Crystal; Space group; System; Theory; Calculated E_gap [eV]
Pb₂S₃SeZn₂; P3m1, #156; -; WC; 0.61
CoBr2; -; sheet; WC; 0.00